1. gas-phase reaction ZrCp2Cl2 + H2O → ZrCp2Cl(OH) + HCl: ωB97M-V//PBE0-D3(BJ) (remark: not checked against measurements) enthalpy of reaction at 298 K 48.4 kJ mol⁻¹, Gibbs free energy of reaction at 298 K and 1 bar 47 kJ mol⁻¹, Gibbs free energy of reaction at 500 K and 1 bar 46 kJ mol⁻¹, Gibbs free energy of reaction at 700 K and 1 bar 44 kJ mol⁻¹
2. the gas-phase abstraction Ru(EtCp)2 + CH3 → Ru(cyclo[C(CHCH3)CHCHCHCH])(EtCp) + CH4: PBE0-D3(BJ)//ωB97X-D3(BJ) (remark: the same calculation in ωB97M-V missed its lab check on transition metals' reaction enthalpies) ΔH_rxn at 298 K -65.8 kJ mol⁻¹